Calculated properties

Q: What does OFR2 give for ordered Hf0.5Ti0.5As0.5Sb0.5 in P63mc?
A: The electronic density of states near the Fermi level (within about 0.2 eV) is 0.661 states/eV per atom.

Task: estimate the EAM (force field) result for Fe3Co3Pd4 in P3m1.
Answer: lowest zone-center optical phonon frequency (negative if imaginary) 30.16 cm⁻¹

Q: What does HSE06+D3 give for C12H12N2Te2 in P-1?
A: The unit-cell edge length a is 6.785 Å, the unit-cell edge length b is 7.691 Å, the cell parameter along the c axis is 7.701 Å, the calculated density is 2.228 g/cm³, the average nearest-neighbor distance ⟨d_NN⟩ is 1.216 Å and the minimum first-shell distance around C is 1.082 Å.

Task: estimate the HSE result for InSbF6 in C2/m (uniaxially strained by -1.5% along [100]).
Answer: calculated electronic band gap 4.13 eV

Q: What does DFT-LDA give for Mg3Pt2In2 in R-3m?
A: The electronic density of states near the Fermi level (within about 0.2 eV) is 0.294 states/eV per atom.

Task: estimate the SCAN+rVV10 result for HfNbPtS6 in P3m1 (-1% uniaxial strain along [11-20]).
Answer: electronic density of states near the Fermi level (within about 0.2 eV) 0.259 states/eV per atom

Task: estimate the PBEsol+DMFT result for NbSn in I4/mmm (uniaxially strained by -0.8% along [001]).
Answer: highest long-lived on-site d-electron moment in the paramagnetic (PM) phase 0.131 Bohr magnetons, max. d-shell μ_inst 1.730 Bohr magnetons and mass enhancement m*/m 1.124

Task: estimate the RPA@r²SCAN result for Zr3Fe2Cu in P4/mmm.
Answer: enthalpy of formation -0.16 eV per atom

Task: estimate the MACE-MPA-0 (machine-learned potential) result for Ca2ZnO3 in Immm.
Answer: enthalpy of formation -2.50 eV per atom

Task: estimate the CHGNet 0.3.0 (machine-learned potential) result for rock salt CdTe (uniaxially strained by +1.6% along [001]).
Answer: elastic strain energy 0.124 meV per atom and uniaxial normal stress (compression negative) -0.017 GPa

Q: What does HISS give for Ag8CuSn3 in P3m1?
A: The calculated electronic band gap is 0.00 eV.

Q: What does SevenNet-0 (machine-learned potential) give for AuRhO2 in P63/mmc?
A: The enthalpy of formation is -0.46 eV per atom.